Simulation summary

Crystal & Symmetry & Case & Theory & Remark & Result \\
\hline
AgMnAuAsTe4 & I-4 & - & HSE & - & calculated E_gap 0.0 eV \\
C4H7I2NS2 & Cc & - & HSE & - & CBM effective mass 4.50 mₑ \\
Cd3S2Te & Cm & Cm-type ordering & HSE & - & unit cell dimension a 7.471 Å; b-axis lattice constant 12.98 Å; c lattice constant 4.321 Å; density 5.141 g/cm^3; average nearest-neighbour interatomic distance 2.597 Å \\
IrCo5Al2 & Amm2 & - & HSE12 & - & calculated E_gap 0.0 eV \\
Y4Ti3O12 & R-3 & - & HSE & - & mean atomic volume 11 Å³ per atom \\
AgTlS2 & Amm2 & - & GGA-PBEsol & - & density of states within about 0.4 eV of the Fermi energy 0.303 states/eV per atom \\
Zr4PtGa & I422 & - & HSE & - & density of states within about 0.2 eV of the Fermi energy 0.639 states/eV per atom \\
carbon diselenide & P-3m1 & - & SOGGA11 & - & density of states within about 0.2 eV of the Fermi energy 0.574 states/eV per atom; average v_F 6.295 10⁵ m/s \\
NbWS3Se & P3m1 & - & LAK & doubtful: it includes the strain energy of another functional's geometry & formation energy -0.9 eV/atom \\
Ge3Sn2SeTe4 & Imm2 & +2% isotropic strain within the (001) plane & HSE & - & first-shell Te bond distance (max.) 3.405 Å; strain perpendicular to the (001) plane -1.392 % \\
PtNi7 & P-6m2 & - & BEEF-vdW & - & calculated E_gap 0.0 eV \\
BaLaNiSbO6 & Cm & under 4 GPa pressure & PET-OMat-S (machine-learned potential) & - & mean atomic volume 13 Å³ per atom \\